Simulation summary

At the r²SCAN level, the C54 TiSi2(001) / rock-salt TiN(001) junction (listed from the bottom up, matched at 7:15 surface cells, strained by up to 1.5%, each crystal's close-packed rows turned from the last one's by 2°, with a the shortest axis and c the longest) (remark: an idealized interface; a lower structure may exist) shows an interlayer spacing (between the lower TiSi2 and the upper TiN) of 2.49 Å, a shortest Si-N distance (between the lower TiSi2 and the upper TiN) of 2.72 Å, a shortest Si-Ti distance (between the lower TiSi2 and the upper TiN) of 2.60 Å, a shortest Ti-N distance (between the lower TiSi2 and the upper TiN) of 2.01 Å and a shortest Ti-Ti distance (between the lower TiSi2 and the upper TiN) of 2.78 Å.
At the RPBE level, the Σ5 (210)[001] symmetric tilt grain boundary in bcc Fe (remark: the same calculation in r2SCAN missed its lab check) shows a grain boundary energy of 1.577 J/m².
According to r2SCAN + defect scattering theory, AuAl (space group #11) (cell with β = 92°) (remark: not checked against measurements; this defect holds the excess only below a site fraction of about 3e-05 at 400 °C) has a residual resistivity per at.% of excess Al (dilute limit, with Au vacancy as the compensating defect, at the 2e Au site whose nearest neighbor is Al at 2.59 Å) of 16.4 μΩ cm.
According to HSE06 on r2SCAN geometries, an O atom (bonded to 2 In and 1 Ga; 2.74 Å from the defect) at an O vacancy (charge +2; the missing O was bonded to 1 In, 1 Ga and 1 Zn; nearest metals In at 2.1 Å, Ga at 2.3 Å, Zn at 2.4 Å, In at 3.0 Å and In at 3.4 Å) in InGaZnO4 in the amorphous phase (remark: such values missed their lab check; a learned potential made the glass) has a quadrupole coupling C_Q of ¹⁷O of 3.14 MHz.
According to ωB97M-V/SMD//B3LYP-D4, Si–Si bond rupture on H₂O attack in aqueous medium (silicon represented by the cluster SiF3–SiH3) (3 further explicit waters, in pure water, associative path) (remark: this method missed its lab check) has an electronic energy of the reactant complex relative to the separated reactants of -24.4 kJ/mol, an electronic energy of the first transition state relative to the separated reactants (Si-O forms and H transfer) of 4.7 kJ/mol, an electronic energy of the intermediate relative to the separated reactants (adduct) of -37.4 kJ/mol, an electronic energy of the second transition state relative to the separated reactants (Si-Si breaks and 3 H transfers) of 56.4 kJ/mol and an electronic energy of the product complex relative to the separated reactants of -138.7 kJ/mol.
At the HSE06 on r2SCAN+rVV10 geometries level, layered hexagonal (held flat) GaN with compensating vacancies on 2.08% of the cation sites and compensating vacancies on 2.08% of the N sites (stress-free, Ga47N47 cell) (remark: not checked against measurements) shows a highest filled level relative to the wurtzite phase's (aligned at the anions) of -0.11 eV and a lowest empty level relative to the wurtzite phase's (aligned at the anions) of 0.06 eV.
According to HSE06 ΔSCF on r2SCAN geometries, an In atom (neighbours O at 2.07, 2.08, 2.14, 2.17 and 2.23 Å; nearest metal In at 3.26 Å) in amorphous 2:1:2 indium-gallium-zinc oxide (defect-free, quenched sample 2) (remark: not checked against measurements; a learned potential made the glass) has a core-level In 3d binding-energy shift (relative to its element's mean in the defect-free film) of 0.01 eV.
At the CCSD(T)//ωB97X-D3(BJ) level, the gas-phase dissociative electron attachment e⁻ + Co(SiH3) → Co⁻ + SiH3 (remark: not checked against measurements) shows a thermochemical threshold energy at 0 K of 1.51 eV.
At the transition-state theory on PBE0-D3(BJ) level, the gas-phase reaction Se(tBu)2 → SeH(tBu) + Me2C=CH2 (remark: not checked against measurements) shows a log10 of the high-pressure rate constant in s⁻¹ (200 °C) of -8.0, a log10 of the high-pressure rate constant in s⁻¹ (300 °C) of -4.1 and a log10 of the high-pressure rate constant in s⁻¹ (400 °C) of -1.3.
According to HSE, F(i) in quartz (silicon(IV) oxide) (space group #154) (with the pure elements as reservoirs) (remark: a lower state may be missing; not checked against measurements) has a formation energy with Fermi level in mid gap of -0.85 eV, a most stable charge with Fermi level in mid gap of -1 e, a formation energy with Fermi level at valence band top (charge 0) of 1.00 eV and a formation energy with Fermi level at valence band top (charge -1) of 3.06 eV.
According to r²SCAN, Lu3Ni2Ge3 (space group #63) (r2SCAN structure, axes a < b < c) has a ballistic conductance per area (across the (001) plane) of 0.201 ×10¹⁵ S/m², a ballistic conductance per area (across the (100) plane) of 0.319 ×10¹⁵ S/m², a ballistic conductance per area (across the (010) plane) of 0.257 ×10¹⁵ S/m², a ballistic conductance per area (across the (110) plane) of 0.309 ×10¹⁵ S/m², a ballistic conductance per area (across the (101) plane) of 0.309 ×10¹⁵ S/m² and a ballistic conductance per area (across the (011) plane) of 0.235 ×10¹⁵ S/m².
According to r²SCAN, lanthanum and niobium co-doped ZrO2, monoclinic P21/c polymorph, 6.25% and 6.25% of cation sites respectively (clamped to the polar phase's (001) plane at -2% biaxial strain, in its own lowest orientation, one quasi-random Zr28La2Nb2O64 cell) (remark: not checked against measurements) has a calculated band gap (counting any defect levels) of 3.58 eV.